DFT results

clean Mo(110) surface versus an a-SiO2 surface with 4.1 OH groups per nm², initial uptake of tricarbonyl(trimethylenemethane)ruthenium after the inhibitor (dimethylamino)trimethylsilane (100 Pa; a layer with a one-molecule gap in each cell wherever it stays), 10 Pa precursor partial pressure by transition-state theory on optB88-vdW//r²SCAN+rVV10 (no better than guessing on published processes) (remark: r2SCAN+rVV10 missed its lab check on sticking probabilities; first steps on ideal surfaces, not a film's selectivity; one patch of a glass that a learned potential made; the limits are for a further step that takes 1 s or no time; the reference surface relaxed to a lower form; the slab has a lower form; this approach missed its lab check on selectivity; uptake on Mo(110) may be too high; uptake on SiO2 is rough) → lower limit of log10 of the uptake-rate ratio Mo(110)/SiO2 at 250 °C 13.7, upper limit of log10 of the uptake rate on Mo(110) over that on SiO2 at 250 °C 15.8